α-quartz silica by r²SCAN → heat of formation -3.02 eV atom⁻¹; vs experiment: formation enthalpy = -910.94 kJ/mol (alpha, 298 K)